We ran DFT-HSE06 on RuSi₂ (Cmce) and found that its calculated min. direct gap is 1.14 eV.
We ran DFT-HSE06 on β-As2Te3 (R-3m) and found that its calculated min. direct gap is 0.56 eV. In experiments on As2Te3 (C2/m), the band gap is 1.0 eV (298 K).
We ran DFT-HSE06 on SnMn₂S₄ (Pnma) and found that its calculated min. direct gap is 2.10 eV and its calculated band gap in the presence of spin-orbit coupling is 2.03 eV.
When In₃AgAs₂Se₂ (P4̄m2) is calculated with DFT-HSE06, the calculated min. direct gap is 0.45 eV.
We ran DFT-HSE06 on BaSrCe2O6 (Pmc21) and found that its calculated min. direct gap is 4.17 eV.
When Ta₂Ca₄O₉ (P3̄c1) is calculated with DFT-HSE06, the calculated min. direct gap is 6.31 eV, the ρ is 5.47 g/cm^3 and the signed distance to the hull of all other phases (positive above) is -33 meV/atom.
We ran DFT-HSE06 on zinc-blende indium monophosphide and found that its calculated min. direct gap is 1.42 eV. Experiment gives it a band gap of 1.34 eV (zincblende, 300 K, direct).
We ran DFT-HSE06 on LaAsTe (Pnma) and found that its calculated min. direct gap is 0.46 eV.
When In₂CuPSe₂ (I4̄m2) is calculated with DFT-HSE06, the calculated min. direct gap is 0.81 eV, the calculated band gap in the presence of spin-orbit coupling is 0.75 eV, the ρ is 5.30 g/cm^3 and the signed distance to the hull of all other phases (positive above) is 2 meV/atom.
When RbAs (P212121) is calculated with DFT-HSE06, the calculated min. direct gap is 1.24 eV, the ρ is 3.75 g/cm^3 and the signed distance to the hull of all other phases (positive above) is -31 meV/atom.
When SnHgAg₂Se₂S₂ (C2) is calculated with DFT-HSE06, the calculated min. direct gap is 0.68 eV.
When Mg2AuInS4 (Cm) is calculated with DFT-HSE06, the calculated min. direct gap is 1.29 eV, the calculated band gap in the presence of spin-orbit coupling is 1.17 eV, the ρ is 4.30 g/cm^3 and the signed distance to the hull of all other phases (positive above) is 81 meV/atom.